Computed values

According to PBEsol, Be4CdZn3Se8 [P3m1] has an average electron effective mass of 0.16 m₀.